Formula	Case	Functional	Remark	Closest N-N approach across the vacancy [Å]
Ti vacancy in a stack of monoclinic HfO2(010) between TiN(001) electrodes with 7.5 more O per nm²	electrode surface layer at interface 1, local coordination 5×N + 1×O, areal concentration 9.4×10¹³ cm⁻²	r2SCAN	one site in one model; includes another atom's leaving its site	2.84